Computed values

Crystal; Space group; System; Method; Remark; Result; expt.
PtCuPS2; Cmc21, No. 36; neutral antisite P on the S sublattice (next to 2 Cu and 2 Pt), 30-atom cell, from the pure elements; r2SCAN+SOC; doubtful: it includes the strain energy of another functional's geometry; defect formation energy 0.99 eV; -
boron phosphide; P42/mnm, No. 136; -; r2SCAN meta-GGA; -; "shear modulus (Hill average) 133.6 GPa; Young's modulus (Hill average) 311.9 GPa; elastic constant C11 328.3 GPa; elastic constant C12 81.47 GPa; elastic constant C13 39.82 GPa; elastic constant C33 430.9 GPa"; BP (F-43m): shear modulus 136 GPa, Young's modulus 324 GPa
TlBr; Cmcm; sheet, 1 layer; rev-vdW-DF2; -; electron affinity 2.51 eV; -
Co7Ge (cobalt germanide); Pmm2, No. 25; neutral Co monovacancy (site 1 of 5), 32-atom cell, Ge-rich; GGA-PBEsol; -; defect formation energy 2.04 eV; -
Cu-Zn compound Cu2Zn3; Fdd2, No. 43; neutral interstitial C atom, 30-atom cell; DFT-LDA; -; density of states within about 0.4 eV of the Fermi level 0.220 states/eV per atom; -
MnP-type RhSb; -; -; r2SCAN+SOC; doubtful: it includes the strain energy of another functional's geometry; energy of formation -0.51 eV/atom; -
Ca-Cu-Zn compound CaCu2Zn9; P6/mmm, No. 191; In substituting for Zn (8-fold site), 1 in 27; PET-OMAD-S (machine-learned potential); -; substitution energy -0.11 eV; -
YGe (yttrium germanide); Pnma, No. 62; (1 0 0) surface plane, 15.8 Å film; SevenNet-l3i5 (machine-learned potential); -; surface energy 1.12 J/m2; -
CdGa4P4Se; Cm, No. 8; -; GAM; -; mean electron mass 0.14 m_e; -
YAl; -; (001) film, about 11 Å thick; HISS; -; theoretical band gap 0.00 eV; -
Sr2PtZn3Ga4; P-4m2; neutral Ga vacancy (site 3 of 3), 30-atom cell; r2SCAN meta-GGA; -; "mean outward shift of the defect site's first shell of neighbours -0.222 Å; largest shift of a host atom 0.694 Å"; -
W-Ni compound WNi8; I4/mmm, No. 139; (0 0 1) surface plane, 7.1 Å film; MEAM (force field); -; surface energy 2.00 J/m2; -